Ta₂C (P-3m1), vacancy-assisted In migration, substitutional on the Ta site, paired with a Ta vacancy, chemical potentials limited by the elemental phases or spontaneous vacancy formation, competing compounds neglected
functional: PBEsol on r²SCAN geometries
remark: the same calculation in r2SCAN missed its lab check; diffusion in real samples may be far faster
activation energy of diffusion with equilibrium vacancies, Ta-rich: 8.65 eV
activation energy of diffusion with equilibrium vacancies, C-rich: 7.65 eV

4H-SiC (P63mc), Se on C's site, 4H polytype, charge +1, spin 1/2, on the hexagonal site of C, about Cs symmetry
functional: HSE06
net spin magnetization summed over all C sites: 0.28 electrons
net spin magnetization summed over all Se sites: 0.02 electrons
net spin magnetization summed over all Si sites: 0.70 electrons